Simulation summary

Calculations on the gas-phase reaction HfCpCl3 + SiH(NH2)3 → HfHCl3 + Si(NH2)3(cyclo[CHCHCHCHCH]) (second reactant: a molecular model of a hydride on nitride; surface modeled: silicon nitride) with PW6B95-D3(BJ)//ωB97X-D3(BJ) (remark: not checked against measurements) yield a reaction enthalpy at 298 K of 200.4 kJ/mol.
Calculations on the gas-phase reaction SiH2F2 → SiF2 + H2 with ωB97M(2)//PBE0-D3(BJ) (remark: not checked against measurements) yield a reaction enthalpy at 298 K of 137.4 kJ/mol.
With PW6B95-D3(BJ)//ωB97X-D3(BJ), we obtain for the protolytic elimination of HBr from BBr3 + HI to form BBr2I in the gas phase a reaction enthalpy at 298 K of 14.9 kJ/mol.
With PBE0-D3(BJ)//ωB97X-D3(BJ), we obtain for the homogeneous gas reaction in which MoBr4 and AlCl3 swap ligands to yield MoBr3Cl and AlBrCl2 (remark: not checked against measurements) a reaction enthalpy at 298 K of 8.2 kJ/mol.
Calculations on the gas-phase reaction Ru(C2H5)Cp(CO)2 → Ru(C2H5)Cp(CO) + CO with PBE0-D3(BJ) (remark: the same calculation in ωB97M-V missed its lab check) yield a reaction enthalpy at 298 K of 159.7 kJ/mol and a reaction entropy at 298 K and 1 bar of 150 J/(mol K).
With CCSD(T)//ωB97X-D3(BJ), we obtain for the homogeneous gas-phase silylation step MoO2Br2 + SiH2Cl2 → MoO2(SiHCl2)Br + HBr (remark: not checked against measurements; a species has a lower, rearranged form) a reaction enthalpy at 298 K of 121.2 kJ/mol.
With PW6B95-D3(BJ)//ωB97X-D3(BJ), we obtain for the gas-phase oxidative addition RhCl(PF3) + NH3 → RhH(NH2)Cl(PF3) (remark: the same calculation in ωB97M-V missed its lab check on transition metals' reaction enthalpies; a species has a lower, rearranged form) a reaction enthalpy at 298 K of -26.1 kJ/mol.
Calculations on the gas-phase reaction SiBr3N(CH3)2 → CH3NCH2 + SiHBr3 with optB88-vdW//PBE0-D3(BJ) (remark: not checked against measurements) yield a reaction enthalpy at 298 K of 152.3 kJ/mol.